First-principles data

1. Gd2S3-type Y2O3 (101) (Pnma), outermost layer Y, subsurface O, from the bulk band edges: DFT-HSE06 ionization energy 5.33 eV
2. BaAu2O4 (I41/a), Y on Ba's site: DFT-HSE06 (remark: further charges may be stable) (1+/0) donor level above the valence band 2.46 eV, (1+/0) donor level below the conduction band 0.64 eV
3. orthorhombic Bi2WO6 (Aea2), neutral bismuth vacancy defect, Bi-rich: DFT-r2SCAN energy of formation 6.47 eV
4. hexagonal HfS2 (P63/mmc), tantalum incorporated on the hafnium sublattice: r2SCAN+rVV10 with HSE06 band edges (remark: further charges may be stable) E_ZPL (hole capture, initial charge 0) 1.21 eV, lattice relaxation energy for hole capture by the 0 charge state 0.30 eV, mean phonon energy Eph for capture of a hole by the 0 charge state 33 meV, lower limit on the Huang–Rhys factor for hole capture by a center of charge 0 9.3, ΔEb (classical, nonradiative hole capture, q = 0) 0.68 eV, emission peak energy for radiative hole capture in charge state 0 0.91 eV
5. ThCr2Si2-type LaCo2Si2 (I4/mmm), (103) surface, ending in Co over Si: DFT-r2SCAN scalar surface stress ½ Tr f (positive if tensile) 0.4 N/m
6. Li2AuGe (F-43m), (100) surface, ending in half a plane of LiAu over LiGe: DFT-r2SCAN surface energy 0.98 J m-2
7. A-type La2O3, aluminum-vacancy pair (Al_La–Vac_La): PBE0 (remark: the host may rearrange around Al_La–v_La(0); Al_La–v_La can rearrange into a lower defect; the host may rearrange around v_La(0)) complex binding energy (> 0 is attractive) for Al_La^{0} + Vac_La^{0} ⇌ (Al_La-Vac_La)^{0} 0.50 eV
8. orthorhombic Zr3PdPt2In2Ga (010) (Amm2), outermost layer a half-occupied layer of ZrPdGa, subsurface In: DFT-r2SCAN surface energy 1.70 J m-2
9. monoclinic BaSiO3 (10-1) (C2/c), outermost layer O, subsurface Ba, from the bulk band edges: DFT-r2SCAN CBM depth below vacuum 1.43 eV
10. zinc-blende SiGe, phosphorus-antimony pair (P_Si–Sb_Si), an ordered alloy: DFT-HSE06 (2+/1+) double donor level above the valence band 0.95 eV, (2+/1+) double donor level below the conduction band 0.15 eV
11. ternary skutterudite Rh2Ge3Se3 (R-3), (01-12) surface, ending in half a plane of Rh4Ge2Se2 over 2 Se: DFT-r2SCAN depth of empty surface states below the conduction band minimum 0.45 eV, scalar surface stress ½ Tr f (positive if tensile) 0.1 N/m
12. tetragonal Al2SiTe (I-42d), silicon antisite on the aluminum site, in the growth that favours it most: r2SCAN+rVV10 with HSE06 band edges defect formation energy of the +1 charge state for EF at the valence band edge 0.27 eV, defect formation energy of the 0 charge state for EF at the valence band edge 1.67 eV, defect formation energy of the -1 charge state for EF at the valence band edge 2.80 eV